compound  symmetry  theory  remark  mixing energy relative to TiCo$_5$ and NbCo$_5$ in the Cmmm structure [meV per atom]
TiNbCo$_{10}$  C2/m, No. 12  r2SCAN+rVV10  doubtful: it includes the strain energy of another functional's geometry  0.348